When a vacuum-separated Hf₀.₅Zr₀.₅O₂ (101) slab containing 5 cation planes and constructed from the tetragonal structure (space group P42/nmc) (hkl relative to a 3.6 Å × 3.6 Å × 5.2 Å cell, alternating Hf and Zr cation planes, each surface covered with 4 HF per 45 Å² cell) is calculated with r2SCAN+rVV10 (remark: not checked against measurements; it may have no barrier to the lower form; sensitive to the arrangement of H; only metastable), the mean bond length of F bound to 1 cation (at the face with the higher vacuum level) is 2.00 Å, the mean Bader charge of F bound to 1 cation (at the face with the higher vacuum level) is -0.74 e, the mean bond length of F bound to 2 cations (at the face with the higher vacuum level) is 2.20 Å, the mean Bader charge of F bound to 2 cations (at the face with the higher vacuum level) is -0.78 e, the mean bond length of O bound to 3 cations (at the face with the higher vacuum level) is 2.11 Å and the mean Bader charge of O bound to 3 cations (at the face with the higher vacuum level) is -1.31 e.

We ran r2SCAN+rVV10 on a slab model of the orthorhombic Pca21 ZrO₂ (100) surface (free-standing, 6 cation layers) (P ∥ c, 2 HF(ads) per face, 26 Å² cell) (remark: not checked against measurements) and found that its mean bond length of F bound to 1 cation (at the surface) is 1.98 Å, its mean Bader charge of F bound to 1 cation (at the surface) is -0.74 e, its mean bond length of F bound to 2 cations (at the surface) is 2.14 Å, its mean Bader charge of F bound to 2 cations (at the surface) is -0.78 e, its mean bond length of O bound to 3 cations (at the surface) is 2.14 Å and its mean Bader charge of O bound to 3 cations (at the surface) is -1.34 e.

When a self-supporting (110)-cut sheet of orthorhombic HfO₂ (polar space group Pmn2_1, No. 31) made up of 5 layers of cations (1 adsorbed HF per face per 47 Å² surface unit cell, indices based on a 3.4 × 5.1 × 3.8 Å unit cell) is calculated with r2SCAN+rVV10 (remark: not checked against measurements), the mean bond length of F bound to 1 cation (at the surface) is 1.96 Å, the mean Bader charge of F bound to 1 cation (at the surface) is -0.73 e, the mean bond length of O bound to 2 cations (at the surface) is 2.04 Å, the mean Bader charge of O bound to 2 cations (at the surface) is -1.30 e, the mean bond length of O bound to 3 cations (at the surface) is 2.14 Å and the mean Bader charge of O bound to 3 cations (at the surface) is -1.32 e.